Relaxed structures from a DFT study of HCOO adsorbed on Ru(0001) precovered with 5.9 CO per nm²

They can include metastable forms and reference structures, such as a clean host or a free molecule. Learned potentials proposed many of the starting structures, and made any amorphous part.

A slab (C7HO8Ru64), relaxed in rev-vdW-DF2 with the first 32 atoms held:
80
Lattice="10.8425 0 0 -5.4212 9.3898 0 0 0 22.5" pbc="T T F"
Ru 0 1.565 6
Ru 2.711 1.565 6
Ru 5.421 1.565 6
Ru 8.132 1.565 6
Ru -1.355 3.912 6
Ru 1.355 3.912 6
Ru 4.066 3.912 6
Ru 6.777 3.912 6
Ru -2.711 6.26 6
Ru 0 6.26 6
Ru 2.711 6.26 6
Ru 5.421 6.26 6
Ru -4.066 8.607 6
Ru -1.355 8.607 6
Ru 1.355 8.607 6
Ru 4.066 8.607 6
Ru 1.355 0.783 8.138
Ru 4.066 0.783 8.138
Ru 6.777 0.783 8.138
Ru 9.487 0.783 8.138
Ru 0 3.13 8.138
Ru 2.711 3.13 8.138
Ru 5.421 3.13 8.138
Ru 8.132 3.13 8.138
Ru -1.355 5.477 8.138
Ru 1.355 5.477 8.138
Ru 4.066 5.477 8.138
Ru 6.777 5.477 8.138
Ru -2.711 7.825 8.138
Ru 0 7.825 8.138
Ru 2.711 7.825 8.138
Ru 5.421 7.825 8.138
Ru 0.006 6.26 10.249
Ru 0.007 1.547 10.266
Ru 2.712 1.582 10.256
Ru 5.431 1.564 10.265
Ru 8.137 1.574 10.281
Ru -1.347 3.909 10.252
Ru 1.362 3.906 10.252
Ru 4.057 3.907 10.26
Ru 6.801 3.912 10.264
Ru 5.425 6.237 10.257
Ru -2.717 6.263 10.264
Ru 2.734 6.264 10.27
Ru -4.041 8.615 10.254
Ru -1.341 8.586 10.263
Ru 1.355 8.6 10.294
Ru 4.063 8.604 10.266
Ru 1.371 0.78 12.312
Ru 9.508 0.789 12.302
Ru 2.721 3.12 12.318
Ru 8.138 3.133 12.322
Ru 4.086 5.469 12.317
Ru 6.775 5.487 12.313
Ru -2.712 7.821 12.311
Ru -0.021 7.807 12.319
Ru 4.05 0.762 12.425
Ru 6.796 0.777 12.354
Ru 0.003 3.076 12.439
Ru 5.433 3.164 12.433
Ru -1.389 5.497 12.437
Ru 1.388 5.472 12.402
Ru 2.712 7.845 12.361
Ru 5.446 7.824 12.431
C 3.897 0.587 14.306
C -0.147 2.69 14.286
C 5.526 3.366 14.318
C 1.581 5.356 14.287
C -1.666 5.657 14.303
C 5.593 7.874 14.318
O 6.956 0.66 14.451
O 2.625 8.068 14.456
C 2.1 9.072 15.024
O -0.252 2.464 15.419
O 1.684 5.276 15.436
O -1.816 5.744 15.448
O 3.816 0.48 15.455
O 5.583 3.486 15.466
O 5.684 7.915 15.471
H 2.14 9.096 16.128

A slab (C7HO8Ru64), relaxed in rev-vdW-DF2 with the first 32 atoms held:
80
Lattice="10.8425 0 0 -5.4212 9.3898 0 0 0 22.5" pbc="T T F"
Ru 0 1.565 6
Ru 2.711 1.565 6
Ru 5.421 1.565 6
Ru 8.132 1.565 6
Ru -1.355 3.912 6
Ru 1.355 3.912 6
Ru 4.066 3.912 6
Ru 6.777 3.912 6
Ru -2.711 6.26 6
Ru 0 6.26 6
Ru 2.711 6.26 6
Ru 5.421 6.26 6
Ru -4.066 8.607 6
Ru -1.355 8.607 6
Ru 1.355 8.607 6
Ru 4.066 8.607 6
Ru 1.355 0.783 8.138
Ru 4.066 0.783 8.138
Ru 6.777 0.783 8.138
Ru 9.487 0.783 8.138
Ru 0 3.13 8.138
Ru 2.711 3.13 8.138
Ru 5.421 3.13 8.138
Ru 8.132 3.13 8.138
Ru -1.355 5.477 8.138
Ru 1.355 5.477 8.138
Ru 4.066 5.477 8.138
Ru 6.777 5.477 8.138
Ru -2.711 7.825 8.138
Ru 0 7.825 8.138
Ru 2.711 7.825 8.138
Ru 5.421 7.825 8.138
Ru -1.333 3.913 10.246
Ru 6.791 3.922 10.25
Ru -4.037 8.613 10.248
Ru 0.001 1.554 10.282
Ru 2.721 1.577 10.257
Ru 5.441 1.567 10.262
Ru 8.134 1.561 10.275
Ru 1.357 3.904 10.266
Ru 4.066 3.914 10.253
Ru 5.43 6.243 10.263
Ru -2.718 6.254 10.262
Ru 0.01 6.266 10.254
Ru 2.738 6.263 10.267
Ru -1.343 8.592 10.259
Ru 1.361 8.603 10.294
Ru 4.073 8.613 10.27
Ru 1.354 0.811 12.316
Ru 9.539 0.802 12.311
Ru 0.039 3.107 12.322
Ru 2.702 3.118 12.31
Ru 4.095 5.473 12.316
Ru 6.783 5.49 12.319
Ru -2.711 7.818 12.309
Ru -0.01 7.824 12.311
Ru 4.054 0.762 12.418
Ru 6.784 0.759 12.36
Ru 8.175 3.136 12.414
Ru 5.418 3.169 12.423
Ru -1.354 5.516 12.439
Ru 1.391 5.462 12.416
Ru 2.72 7.842 12.356
Ru 5.455 7.828 12.433
C 3.834 0.55 14.289
C 8.498 3 14.28
C 5.335 3.365 14.308
C 1.613 5.233 14.286
C -1.461 5.977 14.273
C 5.59 7.831 14.322
O 6.849 0.557 14.453
O 2.607 8.017 14.452
C 2.02 8.983 15.024
O 3.711 0.42 15.433
O 8.683 2.917 15.419
O 1.737 5.095 15.428
O -1.507 6.243 15.401
O 5.289 3.478 15.458
O 5.675 7.833 15.476
H 2.022 8.985 16.129

A slab (C7HO8Ru64), relaxed in rev-vdW-DF2 with the first 32 atoms held:
80
Lattice="10.8425 0 0 -5.4212 9.3898 0 0 0 22.5" pbc="T T F"
Ru 0 1.565 6
Ru 2.711 1.565 6
Ru 5.421 1.565 6
Ru 8.132 1.565 6
Ru -1.355 3.912 6
Ru 1.355 3.912 6
Ru 4.066 3.912 6
Ru 6.777 3.912 6
Ru -2.711 6.26 6
Ru 0 6.26 6
Ru 2.711 6.26 6
Ru 5.421 6.26 6
Ru -4.066 8.607 6
Ru -1.355 8.607 6
Ru 1.355 8.607 6
Ru 4.066 8.607 6
Ru 1.355 0.783 8.138
Ru 4.066 0.783 8.138
Ru 6.777 0.783 8.138
Ru 9.487 0.783 8.138
Ru 0 3.13 8.138
Ru 2.711 3.13 8.138
Ru 5.421 3.13 8.138
Ru 8.132 3.13 8.138
Ru -1.355 5.477 8.138
Ru 1.355 5.477 8.138
Ru 4.066 5.477 8.138
Ru 6.777 5.477 8.138
Ru -2.711 7.825 8.138
Ru 0 7.825 8.138
Ru 2.711 7.825 8.138
Ru 5.421 7.825 8.138
Ru 8.143 1.552 10.239
Ru 6.766 3.911 10.242
Ru 2.727 6.267 10.247
Ru -1.33 8.614 10.25
Ru 0.002 1.563 10.293
Ru 2.721 1.551 10.284
Ru 5.421 1.575 10.263
Ru -1.339 3.918 10.261
Ru 1.366 3.905 10.26
Ru 4.064 3.898 10.264
Ru -2.702 6.242 10.254
Ru -0.006 6.263 10.264
Ru 5.439 6.264 10.253
Ru -4.068 8.612 10.264
Ru 1.364 8.592 10.261
Ru 4.066 8.604 10.307
Ru 1.374 0.803 12.346
Ru 4.075 0.802 12.316
Ru 2.757 3.13 12.307
Ru 5.408 3.118 12.313
Ru -1.356 5.497 12.311
Ru 6.786 5.488 12.303
Ru 0 7.817 12.314
Ru 6.748 0.772 12.429
Ru 9.467 0.791 12.373
Ru 0.011 3.116 12.356
Ru 8.13 3.152 12.408
Ru 1.346 5.502 12.426
Ru 4.103 5.453 12.426
Ru -2.694 7.806 12.428
Ru 2.707 7.815 12.394
Ru 5.442 7.812 12.382
C 4.103 8.604 13.782
C 6.504 0.62 14.305
C 8.039 3.42 14.284
C 4.34 5.292 14.301
C 1.175 5.688 14.304
C -2.68 7.734 14.323
O 1.39 1.038 14.433
O 0.098 2.895 14.45
C 0.75 1.966 15.013
O 4.104 8.661 14.976
O 6.362 0.532 15.449
O 7.98 3.576 15.428
O 4.475 5.196 15.447
O 1.081 5.797 15.452
O -2.672 7.682 15.477
H 0.762 1.964 16.117

A slab (C7HO8Ru64), relaxed in rev-vdW-DF2 with the first 32 atoms held:
80
Lattice="10.8425 0 0 -5.4212 9.3898 0 0 0 22.5" pbc="T T F"
Ru 0 1.565 6
Ru 2.711 1.565 6
Ru 5.421 1.565 6
Ru 8.132 1.565 6
Ru -1.355 3.912 6
Ru 1.355 3.912 6
Ru 4.066 3.912 6
Ru 6.777 3.912 6
Ru -2.711 6.26 6
Ru 0 6.26 6
Ru 2.711 6.26 6
Ru 5.421 6.26 6
Ru -4.066 8.607 6
Ru -1.355 8.607 6
Ru 1.355 8.607 6
Ru 4.066 8.607 6
Ru 1.355 0.783 8.138
Ru 4.066 0.783 8.138
Ru 6.777 0.783 8.138
Ru 9.487 0.783 8.138
Ru 0 3.13 8.138
Ru 2.711 3.13 8.138
Ru 5.421 3.13 8.138
Ru 8.132 3.13 8.138
Ru -1.355 5.477 8.138
Ru 1.355 5.477 8.138
Ru 4.066 5.477 8.138
Ru 6.777 5.477 8.138
Ru -2.711 7.825 8.138
Ru 0 7.825 8.138
Ru 2.711 7.825 8.138
Ru 5.421 7.825 8.138
Ru 2.706 1.576 10.244
Ru 6.796 3.918 10.249
Ru -4.048 8.603 10.247
Ru 4.056 8.599 10.248
Ru 0.002 1.551 10.274
Ru 5.427 1.565 10.257
Ru 8.133 1.568 10.292
Ru -1.356 3.905 10.265
Ru 1.366 3.92 10.266
Ru 4.061 3.909 10.255
Ru 5.428 6.239 10.253
Ru -2.726 6.264 10.258
Ru 0.014 6.25 10.257
Ru 2.73 6.254 10.282
Ru -1.353 8.588 10.25
Ru 1.356 8.605 10.288
Ru 1.371 0.756 12.301
Ru 9.52 0.808 12.349
Ru 4.085 5.477 12.312
Ru 6.782 5.492 12.315
Ru -2.722 7.824 12.308
Ru -0.022 7.803 12.298
Ru 4.04 0.769 12.417
Ru 6.769 0.758 12.354
Ru 2.723 3.125 12.367
Ru 8.142 3.129 12.367
Ru 5.433 3.161 12.416
Ru -1.379 5.514 12.437
Ru 1.356 5.501 12.363
Ru 2.691 7.823 12.352
Ru 5.437 7.824 12.424
Ru -0.008 3.113 12.46
C 1.336 3.828 13.823
C -1.264 2.334 13.893
C 3.837 0.644 14.298
C 5.555 3.358 14.301
C -1.506 5.695 14.321
C 5.523 7.904 14.315
O 6.844 0.55 14.438
O 2.527 7.964 14.442
O 1.505 4.021 14.987
C 1.983 8.958 15.011
O 9.393 2.244 15.06
O 3.723 0.574 15.446
O 5.624 3.47 15.449
O -1.566 5.793 15.471
O 5.58 7.96 15.469
H 1.995 8.968 16.116
